Calculated properties

Crystal  Symmetry  Method  Result
RbCoUN3  P21/m  r2SCAN  effective mass of electrons 11.00 m0
Al4Co4La3  I-43m  r2SCAN  plasma frequency ω_p 1.41 eV; root mean square (RMS) electron velocity on the Fermi surface 1.49 ×10⁵ m/s; electrical resistivity times electron MFP 40.5 ×10⁻¹⁶ Ω m²
SnCr2TeO8  Cmmm  r2SCAN+U  distance between the nearest tellurium and oxygen atoms 1.92 angstrom; distance between the nearest chromium and oxygen atoms 1.96 angstrom; distance between the nearest tin and oxygen atoms 2.00 angstrom
CrPd5Se  P4/mmm  r2SCAN  electronic DOS at the Fermi energy 0.81 per eV per atom
GaBe2CsCl6  C2/c  r2SCAN+rVV10  normalized first moment of the occupied Cl 3p projected density of states about the VBM -2.01 eV
ZrSe2  P-6m2  r2SCAN+rVV10 shifted to the HSE06 gap  ordinary refractive index at 589 nm 4.33; refractive index n_c at 589 nm 3.03
YCuBN  P4/nmm  r2SCAN  per-atom electron population of the occupied N(2p) states 4.1; band center ε_2p − E_F of occupied N states -4.99 eV
BeHgS2  P-4m2  HSE06  theoretical lowest direct bandgap 2.08 eV; theoretical band gap with SOC 2.08 eV; theoretical minimum direct band gap with spin-orbit coupling 2.08 eV